Computed values

CuCl [P2_1] (ISPIN = 1) was studied in DFT (r2SCAN), where its density equals 2.45 g/cm³ and its cohesive energy equals 3.11 eV/atom. Experimentally, CuCl (F-43m) has a cohesive energy of 143 kcal/mol, or 3.1 eV per atom. Experimentally, CuCl (sphalerite, F-43m) has a density of 4.139 g/cm³ (298 K, X-ray density).
K3TlO3 [C2/m] was studied in DFT (r2SCAN), where its density equals 4.32 g/cm³, its energy above competing phases equals 11 meV/atom and its cohesive energy equals 3.11 eV/atom.
Within DFT (r2SCAN), 1T-MnO2 [P-3m1] is found to have a density of 4.37 g/cm³, an energy above competing phases of 72 meV/atom and a cohesive energy of 4.91 eV/atom. When MnO2 (phase not stated) is measured, the cohesive energy is 1299.1 kJ/mol (298 K). When MnO2 (pyrolusite, P42/mnm) is measured, the density is 5.08 g/cm³.
Within DFT (r2SCAN), Li4Ta2S7 [C2/m] is found to have a density of 4.07 g/cm³, a cohesive energy of 4.54 eV/atom and a states at Fermi level of 0.15 per eV per atom.
Li2Ba6Cd2S9 [P-3m1] was studied in r²SCAN+rVV10, where its density equals 4.20 g/cm³, its energy above competing phases equals 84 meV/atom and its cohesive energy equals 4.36 eV/atom.
TlCaI3 [R3c] was studied in DFT (PBE), where its density equals 4.62 g/cm³, its energy above competing phases equals 30 meV/atom and its cohesive energy equals 2.80 eV/atom.
Within DFT (r2SCAN), ZrTiN2 [R-3m] is found to have a density of 6.43 g/cm³, an energy above competing phases of 52 meV/atom, a cohesive energy of 6.88 eV/atom and a states at Fermi level of 0.39 per eV per atom.
PdCuSn [P4/nmm] was studied in DFT (r2SCAN), where its density equals 9.57 g/cm³, its energy above competing phases equals 119 meV/atom, its cohesive energy equals 3.97 eV/atom and its states at Fermi level equals 0.41 per eV per atom.
InTaO3 [Pm-3m] was studied in DFT (r2SCAN), where its density equals 8.68 g/cm³, its cohesive energy equals 6.06 eV/atom and its states at Fermi level equals 0.09 per eV per atom.
Ca2TiReO6 [C2/m] was studied in DFT (r2SCAN), where its density equals 5.91 g/cm³ and its cohesive energy equals 6.21 eV/atom.
Within DFT (PBE), La2Au7Sb3 [P321] is found to have a density of 11.89 g/cm³, an energy above competing phases of 72 meV/atom, a cohesive energy of 3.63 eV/atom and a states at Fermi level of 0.46 per eV per atom.
Within r²SCAN+rVV10, Nb2CuC [P6_3/mmc] is found to have a density of 7.84 g/cm³, an energy above competing phases of 199 meV/atom, a cohesive energy of 6.59 eV/atom and a states at Fermi level of 0.64 per eV per atom.
LiThFeH5 [Imm2] was studied in DFT (r2SCAN), where its density equals 6.41 g/cm³, its energy above competing phases equals 50 meV/atom and its cohesive energy equals 3.39 eV/atom.
LuAgSn [P-62m] was studied in DFT (r2SCAN), where its density equals 9.87 g/cm³, its energy above competing phases equals 15 meV/atom, its cohesive energy equals 4.02 eV/atom and its states at Fermi level equals 0.13 per eV per atom.
Within DFT (r2SCAN), Cd3Si13P12Cl10 [P31m] is found to have a density of 2.50 g/cm³, an energy above competing phases of 27 meV/atom and a cohesive energy of 3.70 eV/atom.
Within r²SCAN+rVV10, Cs3BiCl6 [R-3c] is found to have a density of 3.51 g/cm³, an energy above competing phases of 21 meV/atom and a cohesive energy of 3.23 eV/atom. In experiments on Cs3BiCl6 (C2/c), the density is 3.64 g/cm³ (298 K).
Within DFT (r2SCAN), ordered LiMg0.75Hg0.25 [R3m] is found to have a density of 3.28 g/cm³, an energy above competing phases of 22 meV/atom, a cohesive energy of 1.64 eV/atom and a states at Fermi level of 0.34 per eV per atom.
Within DFT (r2SCAN), RbCd3InO5 [P2/m] is found to have a density of 7.28 g/cm³, an energy above competing phases of 21 meV/atom and a cohesive energy of 3.48 eV/atom.
ScHf2V2F15 [R3c] was studied in r²SCAN+U, where its density equals 4.13 g/cm³ and its energy above competing phases equals 12 meV/atom.
AcPaO4 [I4_1/amd] (ISPIN = 1) was studied in DFT (r2SCAN), where its density equals 9.79 g/cm³ and its cohesive energy equals 7.40 eV/atom.
Within r²SCAN+U, NaBiFe2O5 [P4/mmm] is found to have a density of 6.12 g/cm³ and an energy above competing phases of 56 meV/atom.
Within DFT (r2SCAN), LiAlSi2O6 [C222] is found to have a density of 2.38 g/cm³, an energy above competing phases of 9 meV/atom and a cohesive energy of 6.18 eV/atom. Measurements on LiAlSi2O6 (alpha spodumene, C2/c) find a density of 3.1 g/cm³.
Within r²SCAN+rVV10, KLaS2 [R-3m] is found to have a density of 3.51 g/cm³, an energy above competing phases of -108 meV/atom and a cohesive energy of 5.03 eV/atom.
Ca2TeI2 [R-3m] was studied in rev-vdW-DF2, where its density equals 4.18 g/cm³ and its energy above competing phases equals 1 meV/atom.
Within r²SCAN+U, Li4CrO5 [F-43m] is found to have a density of 2.06 g/cm³ and an energy above competing phases of 42 meV/atom.
Li9Ge2 [P-1] was studied in DFT (r2SCAN), where its density equals 1.98 g/cm³, its energy above competing phases equals 21 meV/atom, its cohesive energy equals 2.28 eV/atom and its states at Fermi level equals 0.16 per eV per atom.
CrMoF6 [Fm-3m] was studied in DFT (PBE), where its density equals 3.49 g/cm³ and its cohesive energy equals 4.60 eV/atom.
PmLuO3 [Cm] was studied in DFT (PBEsol), where its density equals 8.77 g/cm³.
Within DFT (r2SCAN), NaBaF3 [Pm-3m] is found to have a density of 4.87 g/cm³ and a cohesive energy of 4.73 eV/atom.
Within r²SCAN+U, LiAgVO4 [Imma] is found to have a density of 4.74 g/cm³ and an energy above competing phases of 68 meV/atom.
SrTi2O5 [Pmmn] was studied in DFT (r2SCAN), where its density equals 3.99 g/cm³ and its cohesive energy equals 6.56 eV/atom.
Within DFT (PBE), ZrTiCu [Cmcm] is found to have a density of 6.47 g/cm³, an energy above competing phases of 55 meV/atom, a cohesive energy of 5.08 eV/atom and a states at Fermi level of 1.46 per eV per atom.